First-principles data

crystal	symmetry	system	theory	remark	result
*SiCl2CH3 → *SiClCH3 + *Cl on NbSi2(10-12) (Si-terminated)	-	-	harmonic transition-state theory on r2SCAN+rVV10//rev-vdW-DF2	the same calculation in rev-vdW-DF2 missed its lab check on barriers	log10 of the forward rate constant in s⁻¹ (200 °C) 9.3; log10 of the forward rate constant in s⁻¹ (300 °C) 9.9; log10 of the forward rate constant in s⁻¹ (400 °C) 10.3; log10 of the backward rate constant in s⁻¹ (300 °C, per site at unit coverages) 5.9
Al(CH3)2 adsorbed on Mo(321)	-	-	RPBE//rev-vdW-DF2	the same calculation in rev-vdW-DF2 missed its lab check	formation energy (against Al(s), CH4(g) and H2(g)) -0.04 eV
isolated neutral Sn–La atom pair	-	lowest electronic state found, relative to the separate atoms	scalar-relativistic LDA	not checked against measurements	interaction energy (2.4 Å apart) -2.353 eV; interaction energy (2.6 Å apart) -2.987 eV
alpha-quartz silicon dioxide	P3221, no. 154	interstitial iron atom, charge +1, spin 3/2, about C2 symmetry	PBEsol on HSE06 geometries	-	net spin on all the Fe atoms 2.87 electrons; net spin on all the O atoms 0.13 electrons; net spin on all the Si atoms -0.01 electrons
first transition state in the aqueous cleavage of the Si-N bond of Si(OH)2-NH in the ring Si(OH)2NH(SiH2NH) (a cluster model of silicon nitride) by F⁻	-	3 further explicit waters, etchant at 1 mol/L, associative path; at this point: Si-F forms	ωB97M-V/SMD//B3LYP-D4	-	Si-N Wiberg bond order (bond to the leaving group) 0.72; intrinsic atomic orbital charge on the central Si 1.81 e; intrinsic atomic orbital charge on the leaving N -1.21 e; Si-F Wiberg bond order (forming bond) 0.16
ZnInGaO4 (IGZO)	R3m, no. 160	substitutional cobalt impurity at the gallium site, ordered model, neutral, 2 unpaired electrons, 1e20 defects/cm³	HSE06 (partly with r2SCAN force constants) + T-matrix and Boltzmann transport	the same calculation in r2SCAN missed its lab check; leaves out scattering by the defect's spin or reorientation; the real, disordered material conducts heat much less well	mean phonon-defect scattering rate from the mass change alone (0.5 THz) 0.00013 ns⁻¹; mean phonon-defect scattering rate from the mass change alone (1 THz) 0.0020 ns⁻¹; mean phonon-defect scattering rate from the mass change alone (1.5 THz) 0.010 ns⁻¹; mean phonon-defect scattering rate from the mass change alone (2 THz) 0.031 ns⁻¹; mean phonon-defect scattering rate from the mass change alone (3 THz) 0.051 ns⁻¹; mean phonon-defect scattering rate from the mass change alone (4 THz) 0.37 ns⁻¹
splitting of surface-bound Mo(NH2)I3 into surface-bound Mo(NH2)I2 and one iodine adatom on the (001) face of beta-Mo2N terminated by molybdenum and nitrogen	-	-	harmonic transition-state theory on optB88-vdW//rev-vdW-DF2	the same calculation in rev-vdW-DF2 missed its lab check on barriers; the program warned about an electronic state; close to its periodic image, so may depend on the cell's size; further bonds break past the saddle	log10 of the forward rate constant in s⁻¹ (200 °C) 10.4; log10 of the forward rate constant in s⁻¹ (300 °C) 10.8; log10 of the forward rate constant in s⁻¹ (400 °C) 11.1
CH2CHC* on Al-terminated θ-CuAl2(001)	-	-	rev-vdW-DF2	-	shortest bond from adsorbate C to surface Al 2.00 Å; longest C-C bond length within the adsorbate 1.47 Å; longest C-H bond length within the adsorbate 1.11 Å
F on O's site in amorphous In-Ga-Zn oxide (In:Ga:Zn = 4:1:1)	-	at an O site originally bonded to Ga at 2.07 Å, In at 2.18 Å, In at 2.19 Å, In at 2.20 Å	HSE06	a learned potential made the glass; not checked against measurements; one site in one model	transition level below conduction band (+1/-1) -1.77 eV
AlN(10-10) with all Al on-top sites singly occupied by NH2 and all N on-top sites by H	-	band of the Al-N stretch of NH bonded to Al and Hf (mixed with the motion of the slab's own bonds; one mode per cell) at the reacting site after the step N-H* + Hf(NEtMe)4 → N-Hf(NEtMe)3* + HNEtMe, 0.9 nm² cell	PBEsol	the product may have lower forms	mean length of the stretching bonds 1.833 Å
beta-trisilicon tetranitride	-	defect pair of a substitutional phosphorus impurity at the silicon site and an interstitial hydrogen atom, net spin 1 μB at charge +1 and 0 μB at charge 0	HISS	it has rearranged away from the named sites; one charge is never the lowest (negative U); such values missed their lab check	relaxation energy (charge +1, from the geometry of charge 0) 1.25 eV; Huang Rhys factor (charge +1, from the geometry of charge 0) 19; effective phonon energy (charge +1, along the +1/0 configuration coordinate) 59 meV; relaxation energy (charge 0, from the geometry of charge +1) 1.52 eV; Huang Rhys factor (charge 0, from the geometry of charge +1) 22; effective phonon energy (charge 0, along the +1/0 configuration coordinate) 65 meV
ZnEt2 adsorbed on bare Si0.5Ge0.5(100), with buckled dimers (p(2×2))	-	coverage 0.82 per nm², intact	RPBE-D3//r2SCAN+rVV10	the same calculation in r2SCAN+rVV10 missed its lab check; one random arrangement of the alloy; at best metastable, as a reacted form is lower in r2SCAN+rVV10	adsorption energy (negative if bound) -0.64 eV
*SiH2 → *SiH + *H on CoSi2(111) (Si-terminated)	-	-	optB88-vdW//rev-vdW-DF2	the same calculation in rev-vdW-DF2 missed its lab check	activation barrier from the adsorbed reactant 0.92 eV
HfCo2Si2	I4/mmm	-	PBEsol	not checked against measurements	product ρλ of resistivity and mean free path (constant mean free path, along a) 16.2 ×10⁻¹⁶ Ω m²; product ρλ of resistivity and mean free path (constant mean free path, along c) 8.13 ×10⁻¹⁶ Ω m²; product ρλ of resistivity and mean free path (constant mean free path, averaged over directions) 12.2 ×10⁻¹⁶ Ω m²
gas-phase reaction ZrCp2Me2 + H2O → ZrCpMe2(OH) + CpH	-	-	CCSD(T)//PBE0-D3(BJ)	not checked against measurements; the barrier from the reactants' complex may be much higher	activation enthalpy at 298 K (one step, from separated reactants) 107.2 kJ/mol
pristine bixbyite-type In2O3(111)	-	C atom (in C2H6N; bonded to 3 H and N; one of 2 alike) of the adsorbed product of the step SiMe3(NMe2) → SiMe3* + NMe2*, coverage 0.56 per nm²	r2SCAN+rVV10	the product may have lower forms	shortest bond length C-H 1.09 Å; longest bond length C-H 1.10 Å; bond length C-N 1.47 Å; height above the adsorbate-free surface's top heavy atom 1.8 Å
zincite (zinc(II) oxide)	-	substitutional hydrogen impurity at the oxygen site, charge +1, no free-carrier scattering, 1e20 defects/cm³	HSE06 (partly with r2SCAN force constants) + T-matrix and Boltzmann transport	the same calculation in r2SCAN missed its lab check on dopants that give free carriers; the defect's scattering is probably a little low; the longest shear waves are probably too slow; rough, as an atom is too loosely held to be harmonic	mean phonon-defect scattering rate (0.5 THz) 0.11 ns⁻¹; mean phonon-defect scattering rate (1 THz) 49 ns⁻¹
Sc-doped wurtzite AlN with Sc on 25% of cation sites, filling adjacent (0001) planes one after another	-	stress-free, Al36Sc12N48 cell	LDA	-	static permittivity perpendicular to c (at fixed strain) 9.72; static permittivity along c (at fixed strain) 10.94
amorphous Ta2O5 film surface with an areal OH density of 4.7/nm²	-	reaction O-[C5H13O2Si]* + HfCl4 → O-HfCl3* + [C5H13O2Si]Cl at a full inhibitor layer of trimethoxy(propyl)silane (bound by Si(nPr)(OMe)3 + H* → SiC5H13O2* + CH4O; 1.6 per nm²), 1.27 nm² cell, gas at 10 Pa	transition-state theory on optB88-vdW//r2SCAN+rVV10	not checked against measurements; one patch of a glass that a learned potential made; the slab has a lower form; with estimated vibrations	log10 of the net rate per site in s⁻¹, ignoring competing reactions (150 °C) -10.7; log10 of the net rate per site in s⁻¹, ignoring competing reactions (250 °C) -6.2; log10 of the net rate per site in s⁻¹, ignoring competing reactions (350 °C) -4.0
amorphous In-Zn oxide (In:Zn = 1:2)	-	O atom (neighbours Zn at 1.91 Å (which has 4 O), Zn at 2.00 Å (4 O), In at 2.15 Å (5 O), In at 2.27 Å (4 O); 2.49 Å from the defect) at an O vacancy holding one H (charge 0; as H on metal; the missing O was bonded to 1 In and 3 Zn; nearest metals In at 1.9 Å, Zn at 1.9 Å, In at 2.4 Å, In at 2.6 Å and Zn at 3.2 Å)	r2SCAN	a learned potential made the glass; it may ionize in a larger cell; this form is never the stable one in HSE06	net s spin on the atom (in its PAW sphere) 0.007 electrons; net p spin on the atom (in its PAW sphere) 0.068 electrons
Si-Ge bond breaking by H2O, with assistance from H3PO4, in the water-solvated SiH2(GeH3)-GeH3 cluster model of SiGe	-	3 further explicit waters, etchant at 1 mol/L, direct path with no adduct	B3LYP-D4/C-PCM	this method missed its lab check; ωB97M-V's barriers for Ge and SiGe are far above those from measured etch rates	Gibbs energy rise at 25 °C (between the two points that set ωB97M-V's barrier) 143.0 kJ/mol
SiO2 on the polar planes of SiC (4H polytype, model 4)	-	mean line of the regular O atoms inside the amorphous SiO2 in a stack	PBEsol ΔSCF on HSE06 geometries	one small model of the interface	core-level O 1s binding energy (from the valence band maximum of 4H-SiC, calibrated to one measured line) 531.63 eV
NF3 adsorbed on the clean m-ZrO2(-111) surface	-	coverage 0.75 per nm², reacted: split into NO (with O from the surface, unbound) and 3 × F (on Zr), 3 F-N bonds opened	ωB97M-V//r2SCAN+rVV10	not checked against measurements; other products may be lower	reactive adsorption energy from the gas (negative if exothermic) -6.03 eV
periclase (magnesia)	-	substitutional niobium impurity at the magnesium site, neutral, 3 unpaired electrons, 1e20 defects/cm³	HSE06 (partly with r2SCAN force constants) + T-matrix and Boltzmann transport	the same calculation in r2SCAN missed its lab check; leaves out scattering by the defect's spin or reorientation	mean phonon-defect scattering rate (2 THz) 1.0 ns⁻¹; mean phonon-defect scattering rate (3 THz) 5.6 ns⁻¹; mean phonon-defect scattering rate (4 THz) 23 ns⁻¹; mean phonon-defect scattering rate (6 THz) 180 ns⁻¹; mean phonon-defect scattering rate (8 THz) 69 ns⁻¹; mean phonon-defect scattering rate (12 THz) 130 ns⁻¹